## VGeAs (P4/nmm)
r²SCAN results
interband ε2 (3 eV): 31
interband ε2 (5 eV): 17

## Ag4Mg2ScLa (R-3m)
r²SCAN results
interband ε2 (3 eV): 5.4
interband ε2 (5 eV): 7.0

## SrCaAg2 (Amm2)
r²SCAN results
interband ε2 (3 eV): 3.1
interband ε2 (5 eV): 2.6

## Au2YSb (R3m)
r²SCAN results
interband ε2 (3 eV): 14
interband ε2 (5 eV): 6.8

## AlCo2Si (P4/mmm)
r²SCAN results
interband ε2 (0.5 eV): 13
interband ε2 (0.75 eV): 6.7
interband ε2 (1 eV): 5.5
interband ε2 (1.25 eV): 6.4
interband ε2 (1.5 eV): 6.9
interband ε2 (2 eV): 9.0

## ZnPd6 (R-3m)
r²SCAN results
interband ε2 (3 eV): 10
interband ε2 (5 eV): 5.2

## IrRhLa2 (P2_1/m)
r²SCAN results
interband ε2 (3 eV): 18
interband ε2 (5 eV): 8.8

## Hf3Pt12Ga (P4/mmm)
r²SCAN results
interband ε2 (0.5 eV): 20
interband ε2 (0.75 eV): 20
interband ε2 (1 eV): 17
interband ε2 (1.25 eV): 19
interband ε2 (1.5 eV): 22
interband ε2 (2 eV): 40

## BiY4Se3 (Cmmm)
r2SCAN+rVV10 results
interband ε2 (3 eV): 6.7
interband ε2 (5 eV): 7.7

## La4Ir2Sn3Ge2 (C2/m)
r²SCAN results
interband ε2 (0.5 eV): 30
interband ε2 (0.75 eV): 22
interband ε2 (1 eV): 23
interband ε2 (1.25 eV): 21
interband ε2 (1.5 eV): 21
interband ε2 (2 eV): 18

## Ga4PtIr (I4_1/amd)
r²SCAN results
interband ε2 (3 eV): 9.0
interband ε2 (5 eV): 4.1

## Al2Ag5Sr (Immm)
r²SCAN results
interband ε2 (3 eV): 3.5
interband ε2 (5 eV): 4.8

## Sn8InLa2 (P4/mmm)
r²SCAN results
interband ε2 (0.5 eV): 116
interband ε2 (0.75 eV): 93
interband ε2 (1 eV): 64
interband ε2 (1.25 eV): 43
interband ε2 (1.5 eV): 32
interband ε2 (2 eV): 24

## Al3La2 (Fdd2)
r²SCAN results
interband ε2 (0.5 eV): 66
interband ε2 (0.75 eV): 41
interband ε2 (1 eV): 33
interband ε2 (1.25 eV): 33
interband ε2 (1.5 eV): 32
interband ε2 (2 eV): 24

## KPd2P2 (C2/m)
r²SCAN results
interband ε2 (0.5 eV): 0.58
interband ε2 (0.75 eV): 2.2
interband ε2 (1 eV): 5.1
interband ε2 (1.25 eV): 4.3
interband ε2 (1.5 eV): 3.6
interband ε2 (2 eV): 11

## Mn4WTa5 (P4/mmm)
r²SCAN results
interband ε2 (3 eV): 26
interband ε2 (5 eV): 17

## GaInZnSc (Pmmm)
r²SCAN results
interband ε2 (0.5 eV): 19
interband ε2 (0.75 eV): 20
interband ε2 (1 eV): 21
interband ε2 (1.25 eV): 28
interband ε2 (1.5 eV): 43
interband ε2 (2 eV): 36

## ScRuPtIn (F-43m)
r²SCAN results
interband ε2 (0.5 eV): 49
interband ε2 (0.75 eV): 47
interband ε2 (1 eV): 43
interband ε2 (1.25 eV): 35
interband ε2 (1.5 eV): 24
interband ε2 (2 eV): 15

## GaHf3 (Cmcm)
r²SCAN results
interband ε2 (3 eV): 11
interband ε2 (5 eV): 8.6

## WRuB (C2/m)
r²SCAN results
interband ε2 (0.5 eV): 47
interband ε2 (0.75 eV): 38
interband ε2 (1 eV): 37
interband ε2 (1.25 eV): 28
interband ε2 (1.5 eV): 23
interband ε2 (2 eV): 26

## CuMgSrGe2 (I-4m2)
r²SCAN results
interband ε2 (3 eV): 12
interband ε2 (5 eV): 8.8

## HgBa (Pm-3m)
r²SCAN results
interband ε2 (0.5 eV): 28
interband ε2 (0.75 eV): 25
interband ε2 (1 eV): 29
interband ε2 (1.25 eV): 17
interband ε2 (1.5 eV): 12
interband ε2 (2 eV): 10

## Bi4GaLa2 (P-4m2)
r2SCAN+rVV10 results
interband ε2 (0.5 eV): 36
interband ε2 (0.75 eV): 18
interband ε2 (1 eV): 19
interband ε2 (1.25 eV): 18
interband ε2 (1.5 eV): 21
interband ε2 (2 eV): 21

## NpSi (Pnma)
r²SCAN results
interband ε2 (3 eV): 14
interband ε2 (5 eV): 9.8

## Ir3RuTh2Si4 (P-4m2)
r²SCAN results
interband ε2 (3 eV): 15
interband ε2 (5 eV): 11

## AlCuPd2Sc4 (R-3m)
r²SCAN results
interband ε2 (3 eV): 8.2
interband ε2 (5 eV): 9.1

## PtPdIrRh (R3m)
r²SCAN results
interband ε2 (3 eV): 17
interband ε2 (5 eV): 4.7

## Ir2PdAl3 (P4/mmm)
r²SCAN results
interband ε2 (0.5 eV): 41
interband ε2 (0.75 eV): 27
interband ε2 (1 eV): 23
interband ε2 (1.25 eV): 25
interband ε2 (1.5 eV): 22
interband ε2 (2 eV): 10

## Nb3Ni6Al2 (Im-3m)
r²SCAN results
interband ε2 (0.5 eV): 88
interband ε2 (0.75 eV): 59
interband ε2 (1 eV): 44
interband ε2 (1.25 eV): 33
interband ε2 (1.5 eV): 30
interband ε2 (2 eV): 34

## W2V2Nb3 (C2/m)
r²SCAN results
interband ε2 (0.5 eV): 119
interband ε2 (0.75 eV): 45
interband ε2 (1 eV): 28
interband ε2 (1.25 eV): 23
interband ε2 (1.5 eV): 24
interband ε2 (2 eV): 25

## MgIr3Ga2 (P4/mmm)
r²SCAN results
interband ε2 (0.5 eV): 22
interband ε2 (0.75 eV): 20
interband ε2 (1 eV): 15
interband ε2 (1.25 eV): 12
interband ε2 (1.5 eV): 14
interband ε2 (2 eV): 15

## Zn6PtPd (Fmmm)
r²SCAN results
interband ε2 (3 eV): 9.2
interband ε2 (5 eV): 7.6